Computed values

DFT-HSE06 run on hafnium oxide HfO2 (#29), substitutional Y on the Hf site paired with H in an interstitial position, charge +1, spin 1/2, about C1 symmetry, nucleus: O with 3 Hf at 2.06 to 2.31 Å and 1 O at 2.36 Å, 2.36 Å from the atom with the most spin (remark: the electron may be partly the host's own) finished: ¹⁷O HFC principal value Aii (lowest in magnitude) = 6.78 MHz, ¹⁷O principal hyperfine coupling constant (middle by magnitude) = 7.73 MHz, largest-magnitude principal value of the ¹⁷O hyperfine tensor = -137 MHz, core spin-polarisation contribution to A_iso(¹⁷O) = 41.4 MHz